{"formula": "conversion of adsorbed CHICO and adsorbed oxygen into adsorbed CICO and adsorbed OH on Ru(0001)", "xc": "rev-vdW-DF2", "remark": "this method missed its lab check; further bonds break past the saddle; the top lies below the separated reactants or products", "energy barrier measured from the isolated adsorbed reactants [eV]": 1.84}
{"formula": "the reaction CH3N(C)CH2CNCH2* + O* → CH3N(C)CH2CNCH* + OH* on Ni(111)", "xc": "rev-vdW-DF2", "remark": "this method missed its lab check", "energy barrier measured from the isolated adsorbed reactants [eV]": 1.42}
{"formula": "surface reaction MoF2* + H* → MoF* + HF* on the Si-terminated (112) surface of tetragonal MoSi2", "xc": "optB88-vdW//rev-vdW-DF2", "remark": "the same calculation in rev-vdW-DF2 missed its lab check; the surface itself rearranges", "energy barrier measured from the isolated adsorbed reactants [eV]": 0.76}
{"formula": "Ti(N(CH3)2)2Cl2 + Al(CH3)2 → Ti(N(CH3)2)2Cl + Al(CH3)2Cl (all species adsorbed on γ-TiAl(110), Al termination)", "xc": "optB88-vdW//rev-vdW-DF2", "remark": "the same calculation in rev-vdW-DF2 missed its lab check", "energy barrier measured from the isolated adsorbed reactants [eV]": 0.54}
{"formula": "reaction RhF6* + Si* → RhF5* + SiF* on Si-terminated MnP-type RhSi(011) (axes b < a < c)", "xc": "optB88-vdW//rev-vdW-DF2", "remark": "the same calculation in rev-vdW-DF2 missed its lab check; the path may rise further; a lower minimum lies just before the saddle; only an estimate, as no saddle converged", "energy barrier measured from the isolated adsorbed reactants [eV]": 0.01}
{"formula": "reaction (MeCp)* + O* → cyclo[C(CH2)CHCHCHCH]* + OH* on Ir(111)", "xc": "RPBE//rev-vdW-DF2", "remark": "the barrier may be too low, as DFT didn't follow the whole path", "energy barrier measured from the isolated adsorbed reactants [eV]": 1.13}
{"formula": "reaction MoCp2Cl2* + Al(CH3)2* → MoCp2Cl* + Al(CH3)2Cl* on Mo(110)", "xc": "RPBE//rev-vdW-DF2", "remark": "only an estimate, as no saddle converged", "energy barrier measured from the isolated adsorbed reactants [eV]": 1.04}
{"formula": "reaction Rh(EtCp)(chd)* + O* → Rh(cyclo[C(CHCH3)CHCHCHCH])(chd)* + OH* on Rh(111)", "case": "chd: 1,3-cyclohexadiene", "xc": "rev-vdW-DF2", "remark": "this method missed its lab check", "energy barrier measured from the isolated adsorbed reactants [eV]": 1.06}
{"formula": "reaction between surface-bound Ta(NH2)Cl and one hydrogen adatom to give Ta(NH2) and HCl, both adsorbed, on the N-terminated (10-11) face of epsilon-phase TaN", "xc": "r2SCAN+rVV10//rev-vdW-DF2", "remark": "the same calculation in rev-vdW-DF2 missed its lab check; freeing the products takes more than this barrier; only an estimate, as no saddle converged; a reactant or product has no intact minimum", "energy barrier measured from the isolated adsorbed reactants [eV]": 3.27}
{"formula": "reaction SiCl* + H* → HCl* + Si* on Co/Si-terminated CoSi(100) precovered with 16.2 Si per nm²", "case": "A = 1.17 nm²", "xc": "optB88-vdW//rev-vdW-DF2", "remark": "the same calculation in rev-vdW-DF2 missed its lab check on clean surfaces' barriers; the surface itself rearranges; the layer rearranges into a lower form than its reference; an adsorbed state may be short-lived; the barrier may be far too high, as the path may not begin at the reactant's lowest pose; the layer is metastable", "energy barrier measured from the isolated adsorbed reactants [eV]": 2.69}
{"formula": "reaction H2* + F* → HF* + H* on Ru/Si-terminated CsCl-type RuSi(110)", "xc": "RPBE//rev-vdW-DF2", "energy barrier measured from the isolated adsorbed reactants [eV]": 1.04}
{"formula": "H2O* + F* → HF* + OH* on Al-terminated θ-CuAl2(001)", "xc": "RPBE//rev-vdW-DF2", "remark": "a lower minimum lies just before the saddle; the top lies below the separated reactants or products", "energy barrier measured from the isolated adsorbed reactants [eV]": 0.69}
{"formula": "reaction Al(CH3)2Cl2* + TaCl4* → Ta(CH3)Cl4* + Al(CH3)Cl2* on the Al-terminated Al3Ta(110) surface", "xc": "r2SCAN+rVV10//rev-vdW-DF2", "remark": "the same calculation in rev-vdW-DF2 missed its lab check; the program warned about an electronic state; the saddle is only one stage's, and another may be higher; DFT didn't follow the whole path; further bonds break past the saddle", "energy barrier measured from the isolated adsorbed reactants [eV]": 2.38}
{"formula": "surface step TaF5* + Si* ⟶ TaF4* + SiF* on TaSi2(10-12) terminated by Si", "xc": "RPBE//rev-vdW-DF2", "energy barrier measured from the isolated adsorbed reactants [eV]": 0.93}
{"formula": "the reaction Mo(NH2)F2* + H* → Mo(NH2)F* + HF* on Mo/N-terminated β-Mo2N(001)", "xc": "r2SCAN+rVV10//rev-vdW-DF2", "remark": "the same calculation in rev-vdW-DF2 missed its lab check", "energy barrier measured from the isolated adsorbed reactants [eV]": 1.74}
{"formula": "reaction MoCl5* + SiCl3* → MoCl4* + SiCl4* on the Si-terminated Mo3Si(110) surface", "xc": "r2SCAN+rVV10//rev-vdW-DF2", "remark": "the same calculation in rev-vdW-DF2 missed its lab check; the top lies below the separated reactants or products", "energy barrier measured from the isolated adsorbed reactants [eV]": 0.80}